1. a free-standing (110) film of 6 cation layers cut from tetragonal (P42/nmc) ZrO2, indexed on a 3.6 × 3.6 × 5.2 Å cell, with 2 NH3 taken up on each face per 26 Å² cell: LDA on r2SCAN+rVV10 geometries (remark: not checked against measurements; the bare film is only metastable; it may have no barrier to the lower form; only metastable) energy of adsorption on the initially bare film, per NH$_3$ (negative when energetically favoured) -1.417 eV
2. free-standing (100) slab of antipolar orthorhombic (Pbca) HfO$_2$ with 6 cation layers, indexed on a 10.0 × 5.2 × 5.0 Å cell, with 2 H2O taken up on each face per 26 Å² cell: r2SCAN on r2SCAN+rVV10 geometries (remark: the same calculation in r2SCAN+rVV10 missed its lab check; the bare film is only metastable) energy of adsorption on the initially bare film, per H$_2$O (negative when energetically favoured) -1.847 eV